{"formula": "vanadium disilicide (VSi2)", "sg": "P6_222, no. 180", "case": "randomly located silicon vacancy defects (V_Si), 5.8 per 100 lattice sites, i.e. 9% of the Si sublattice, ferromagnetic initialization", "xc": "PBEsol", "typical d_NN(V–V) [Å]": 3.03, "typical nearest-neighbor distance from V to Si [Å]": 2.45, "typical d_NN(Si–Si) [Å]": 2.45}